Computed values

PET-OMat-S (machine-learned potential) predicts that rhombohedral GeSi6C (R3m, rhombohedral) (uniaxial [1-100] strain of +2.4%, laterally clamped) (remark: without LO-TO splitting) has an ω_max(Γ) of 722 1/cm.
TASK gives monoclinic Cd2AsP3 (C2, monoclinic) a hole conductivity effective mass (directional harmonic mean) of 0.597 mₑ.
r²SCAN gives monoclinic Cu2CdGeSeSTe2 (Cm, monoclinic) an average distance d_avg from Se to the 4 nearest atoms of 2.524 Å and an average distance d_avg from S to the 4 nearest atoms of 2.374 Å.
HSE gives monoclinic Sc2H2O2SeS (Pm, monoclinic) a calculated minimum vertical band gap of 2.877 eV.
PET-OMat-S+D3(BJ) (machine-learned potential) gives trigonal YAgSe2 (P-3m1, trigonal) a single-crystal elastic constant C44 of 13.73 GPa, a Voigt-Reuss-Hill Poisson ratio ν_VRH of 0.357, a longitudinal sound velocity vl (polycrystalline) of 3.876 km s⁻¹, a polycrystalline shear wave velocity of 1.827 km s⁻¹ and a Debye temperature (elastic) of 214.7 K.
GGA-PBEsol predicts that SnGeMnTe4 (Cm) has a net magnetization of 0.5 μB/atom.
r²SCAN gives rhombohedral Zn5S3SeTe (R3m, rhombohedral) (biaxially strained by -1.5% in the (10-10) plane) a strain-induced change in total energy of 3.893 meV per atom and a mean in-plane stress σ∥ (positive = tensile) of -1.926 GPa.
GGA-PBEsol predicts that D022 VAl3 (I4/mmm) has a softest optical mode frequency at q = 0 (negative if unstable) of 220.9 1/cm.
PBEsol+SOC predicts that rhombohedral FeScF6 (R-3, rhombohedral) has a largest atomic spin magnetic moment of 4.173 Bohr magnetons and a largest magnitude of the atomic orbital moment μL of 0.013 Bohr magnetons.
r²SCAN gives tetragonal Pb3GeO8 (P-4m2, tetragonal) a V/N of 15 Å3/atom.
r²SCAN gives Si3C (Imm2) (-4.5% biaxial strain in the (001) plane, other dimensions held) an average nearest-neighbor distance ⟨dNN⟩ of 1.935 Å, a shortest center-to-vertex distance in the Si coordination polyhedron of 1.940 Å and a d_max from Si to its first coordination shell of 2.252 Å.
LDA gives orthorhombic GaAlPSb (Pmm2, orthorhombic) (remark: doubtful: the gap is so narrow that the bands may be inverted) a CBM effective mass of 0.15 mₑ.